an isolated pair of neutral Cd and Tl atoms, lowest electronic state found, head-on collision, by centre-of-mass energy by scalar-relativistic r²SCAN (remark: not checked against measurements) → classical turning point at 300 eV 1.023 Å, classical turning point at 1000 eV 0.764 Å, classical turning point at 3000 eV 0.562 Å
the reaction CH2C* → CHC* + H* on Al-terminated γ-TiAl(110) by r²SCAN+rVV10//rev-vdW-DF2 (remark: the same calculation in rev-vdW-DF2 missed its lab check; the slab's lower magnetic state isn't used) → E_a from the adsorbed reactant 0.53 eV
amorphous Ga2O3, O atom (neighbours Ga at 1.86 Å (which has 5 O), Ga at 1.89 Å (4 O), Ga at 1.91 Å (5 O); 2.31 Å from the defect) at an O vacancy (charge +2; the missing O was bonded to 4 Ga; nearest metals Ga at 1.9 Å, Ga at 2.1 Å, Ga at 2.4 Å, Ga at 2.6 Å and Ga at 3.1 Å) by HSE06 on r²SCAN geometries (remark: such values missed their lab check; a learned potential made the glass) → oxygen-17 quadrupolar coupling C_Q 5.71 MHz, electric field gradient asymmetry parameter 0.09
4H-SiC, C_{Si}-V_{Si} pair, 4H polytype, charge -1, Cs symmetry, local vibrational mode: the 2nd highest of 3, in a phonon gap by r2SCAN (remark: its lab check passed, but had no case like this; the ground state's spin is unsure) → harmonic vibrational frequency 685 1/cm, harmonic frequency with ¹³C substituted for ¹²C at the defect C atom 681 1/cm, harmonic LVM frequency ω with ¹³C instead of ¹²C at one neighbour 1.68 Å from the defect C atom 673 1/cm
parallel heterobilayer of ZrSe2 on GaSe with AbbA CaB stacking, site order bottom to top, uppercase = anion, coherently strained layers by rev-vdW-DF2 (remark: not checked against measurements) → electrostatic potential jump from the vacuum below to the vacuum above 14.4 mV, wavenumber of the rigid-layer shear mode 11.2 1/cm, rigid-layer compressional mode frequency 27.5 1/cm
the aqueous cleavage of the Si-Si bond of Si(SiH3)2(OH)-SiH3 (a cluster model of silicon) by water, 3 further explicit waters, in pure water, associative path by DLPNO-CCSD(T)/CBS//B3LYP-D4 plus ωB97M-V/SMD solvation (remark: this method missed its lab check; the change with temperature is unreliable) → log10 of the Eyring rate constant per bond (s⁻¹) in pure water at 80 °C -6.1, log10 of the Eyring rate constant per bond (s⁻¹) in pure water at 160 °C -4.1
bond scission in CCC* to give C2* and a carbon adatom on the Si-terminated IrSi(011) facet (axes ordered b < a < c) by harmonic transition-state theory on RPBE//rev-vdW-DF2 → log10(k_1/s⁻¹), forward step, T = 200 °C -3.9, log10(k_1/s⁻¹), forward step, T = 300 °C -0.9, log10(k_1/s⁻¹), forward step, T = 400 °C 1.2, log₁₀(k_−1/s⁻¹), reverse step, per site with θ = 1 for each reacting adsorbate, T = 300 °C 5.4
α-cristobalite SiO2(101) slab terminated by 4.9 single Si–OH groups per nm² of surface, etch step (*O)Si(OH)3 + H2O(g) → *OH + Si(OH)4(g) (H2O breaking the last Si-O back bond, with a neighbouring group of the surface as the proton's relay; once the site has reacted with 2 H2O), 1.63 nm² surface cell by HSE06-D3(BJ)//r²SCAN+rVV10 (remark: r2SCAN+rVV10 missed its lab check on barriers) → activation barrier relative to the adsorbed reactants 1.73 eV, ΔE_TS vs. isolated reactants 1.02 eV, E_a,rev (from adsorbed products) 1.40 eV
gaseous RuF2⁺, quartet, cation of: ruthenium difluoride by B2GP-PLYP-D3(BJ)//ωB97X-D3(BJ) (remark: the doublet is spin-contaminated, so the true gap may differ much) → ΔE_el(quartet → doublet) 0.51 eV
the aqueous reaction CH3C(O)OOH + SiH(GeH3)(SiH3)2 → CH3COOH + Si(OH)(GeH3)(SiH3)2, undissociated molecules at 1 mol/L in pure water, no explicit solvent by r²SCAN-D4/SMD//B3LYP-D4 (remark: checked against only a few measurements) → Gibbs free energy change for the reaction at 25 °C -383.0 kJ/mol
amorphous In-Ga-Zn oxide (In:Ga:Zn = 1:3:2), O atom (neighbours Ga at 1.83 Å (which has 4 O), Ga at 1.87 Å (5 O), Ga at 1.96 Å (5 O)), defect-free, quenched sample 1, 1 eV broadening, energy scale calibrated to ZnO's measured peak by r²SCAN with half a core hole (remark: not checked against measurements; a learned potential made the glass) → maximum cross-section σ_max of the 1st of 3 O K-edge absorption peaks 1.16 Mb, cross section at the 2nd of 3 maxima in the O K-edge NEXAFS 0.97 Mb, σ_abs at the 3rd of 3 O K-edge peaks 0.94 Mb
loss of CO from Pt(C2H4)(CO)2 to give Pt(C2H4)(CO) in the gas phase by PBE0-D3(BJ)//ωB97X-D3(BJ) (remark: not checked against measurements) → bond dissociation energy at 0 K 1.53 eV
Al_Ta in the TaN(001)/a-HfO2/TaN(001) stack with 4.8 excess O per nm², interface 1, electrode-side interfacial plane, coordination 5 N + 1 O, 8.0×10^13 cm^-2 by HSE06 (remark: one site in one model) → Bader effective charge of the Al atom (negative = electrons gained) 2.52 e
InGaZnO4 quenched into the amorphous state at 3 K ps⁻¹, O atom (bonded to 1 In, 1 Ga and 1 Zn; 3.97 Å from the defect) at an O vacancy holding one H (charge +1; as H on metal; the missing O was bonded to 2 In and 1 Zn; nearest metals Zn at 2.1 Å, In at 2.1 Å, In at 2.1 Å, Ga at 3.0 Å and Zn at 3.5 Å) by HSE06 on r²SCAN geometries (remark: such values missed their lab check; a learned potential made the glass) → oxygen-17 quadrupolar coupling C_Q 4.53 MHz
amorphous InGaO_x (In/Ga = 1/1), O atom (bonded to 1 In and 2 Ga at 1.85 to 2.11 Å), non-defective cell, melt-quench realization 4 by LAK on r²SCAN geometries (remark: such values missed their lab check; a learned potential made the glass) → oxygen-17 quadrupolar coupling C_Q 5.35 MHz
V_O+2H complex in a-InGaZnO (In:Ga:Zn = 1:1:4), avg. over sites by HSE06 (relaxed in HSE06) + transition-state theory with r²SCAN prefactors (remark: a learned potential made the glass; not checked against measurements) → log10(rate/s⁻¹) at T = 100 °C, metal-bound H hopping to another metal by the lowest-barrier path, charge 0 2.5, log10(rate/s⁻¹) at T = 250 °C, metal-bound H hopping to another metal by the lowest-barrier path, charge 0 5.4, log10(rate/s⁻¹) at T = 400 °C, metal-bound H hopping to another metal by the lowest-barrier path, charge 0 7.1
SiH3N(CH3)2* → SiH2N(CH3)2* + H* on the Si-terminated CoSi2(111) surface by harmonic transition-state theory on optB88-vdW//rev-vdW-DF2 (remark: the same calculation in rev-vdW-DF2 missed its lab check on barriers; the saddle is mainly another motion than the bond's breaking) → log10(k_1/s⁻¹), forward step, T = 200 °C 7.7, log10(k_1/s⁻¹), forward step, T = 300 °C 8.6, log10(k_1/s⁻¹), forward step, T = 400 °C 9.2, log₁₀(k_−1/s⁻¹), reverse step, per site with θ = 1 for each reacting adsorbate, T = 300 °C 0.4, reactive sticking coefficient at 300 °C (log10) -1.2
hydrogenated amorphous silicon carbon nitride (SiCN:H) with 39 at.% H (model composition Si36N22C28H54), reaction Si-N + H2S → Si-SH + H-N of one molecule with one Si-N bond, one representative scissile bond of 1.75 Å making angles of 119° and 143° at N, first shells: 1 N and 3 C around the attacked Si, 3 Si around the leaving N by r²SCAN+rVV10 (remark: barely checked against measurements; the glass is a bond-switching model; probably about 0.2 eV too low, to judge by coupled cluster on molecules) → transition-state energy relative to the gas-phase molecule and pristine glass 1.99 eV, reaction barrier measured from the molecule's most stable state beside the bond 2.21 eV
CH2CN(ads) on RuAl(100) with Al termination by RPBE//rev-vdW-DF2 (remark: the same calculation in rev-vdW-DF2 missed its lab check) → formation energy taking CH4(g), NH3(g) and H2(g) as reference states 3.08 eV
dissociative electron capture by Se(SiH3)Cl in the gas phase giving SeCl + SiH3⁻ by ωB97M-V//ωB97X-D3(BJ) (remark: not checked against measurements) → 0 K thermochemical limit for the reaction 1.55 eV
fluorinated (0001) face of wurtzite-structure ZnO bearing 5.6 fluorine bridges per square nanometer, plus 2 fluorine atoms in place of each of 1.8 oxygen atoms per square nanometer, removal of one surface atom as ZnF2(g), 1.08 nm² surface cell by rev-vdW-DF2//r²SCAN+rVV10 (remark: not checked against measurements; a rebuilt layer, which a real surface needn't reach; an upper bound; the polar slab has an unscreened field) → E_removal (easiest site found, any ligands from the surface) 3.41 eV
gaseous CoClBr2, name: dibromochlorocobalt by ωB97M-V//ωB97X-D3(BJ) (remark: not checked against measurements; not a one-electron transition, so may not be a spectrum's first strong band) → vertical EA 4.29 eV, negative-ion vertical detachment energy 5.02 eV
(111)-cut slab of cubic HfO2 (P-43m) with 5 cationic layers and vacuum on both sides, at +3% biaxial strain, bare, held to its symmetry by LDA on r²SCAN+rVV10 geometries (remark: not checked against measurements) → E_rel of the parent bulk at equal strain (ref. unstrained bulk m-phase, P21/c) 205.1 meV per cation
Ba-doped polar orthorhombic HfO2 (Pca2₁) with Ba on 3.12% of cation sites and charge-compensating vacancies on 1.56% of O sites, ε = -2% (biaxial), (111) film, Hf31BaO63 SQS supercell, uniform P reversal, oxygen moving across the cation planes via a Pbcm structure by r²SCAN+rVV10 → cell volume per cation at the saddle point 32.25 Å^3, calculated energy gap (at the transition state) 4.15 eV